Task: estimate the hybrid DFT (HSE06) result for FeSnPb (Ima2) (spins alternating (001) planes).
Answer: net magnetic moment 0.0 μB per atom

Task: estimate the r2SCAN+SOC result for Ba1 Hf1 S4 Sr1 (Cmmm) (+0.5% equibiaxial strain in (001)).
Answer: theoretical band gap 1.1 eV

Q: What does rev-vdW-DF2 give for tetragonal barium titanate?
A: The mean electron effective mass is 0.61 electron masses.
Measurements on it find an electron mass of 6.5 m_e (n-type).

Task: estimate the MS0 result for C5 Hf1 Ti3 W1 (R3m).
Answer: density of states within about 0.2 eV of the Fermi level 0.202 states/eV per atom

Q: What does MS-PBEl give for Fe2 S2 Tl1 (I4/mmm)?
A: The volume is 18 Å³ per atom.

Task: estimate the SevenNet-l3i5 (machine-learned potential) result for C4 Ge1 Sn1 (P3̄m1).
Answer: formation energy 0.7 eV per atom

Task: estimate the RPA@r2SCAN result for Ir1 Pt1 (I4₁/amd) (remark: doubtful: it includes the strain energy of another functional's geometry).
Answer: formation energy 0.1 eV per atom

Task: estimate the DFT (r2SCAN) result for Au9InSn2 (P-6m2) (+3% biaxial strain in the (0001) plane, other dimensions held).
Answer: density of states within about 0.4 eV of the Fermi level 0.345 states/eV per atom and mean in-plane stress, positive in tension 4.301 GPa

Q: What does MS1 give for Pd2 Si2 U1 (I4/mmm) (+2.4% equibiaxial strain in (001))?
A: The net magnetic moment is 0.0 μB per atom.

Task: estimate the DFT (r2SCAN) result for Cr₂B (dichromium boride) (I4/mcm) (under 4.5 GPa).
Answer: density of states within about 0.2 eV of the Fermi level 0.735 states/eV per atom

Task: estimate the optB88-vdW result for MnP-type palladium monosilicide (Pnma).
Answer: formation energy -0.4 eV per atom
When it is measured, the formation enthalpy is -57.7 kJ/mol, or -0.299 eV/atom (298 K).

Q: What does DFT (PBEsol) give for As1 C1 Co2 Cr4 (P3̄m1)?
A: The theoretical band gap is 0.0 eV.